Computed values

monoclinic HfO2, niobium incorporated on the hafnium sublattice next to an oxygen self-interstitial (Nb_Hf–O_i) by r2SCAN meta-GGA → metastable trap level Et − Ev (0/−1) 1.03 eV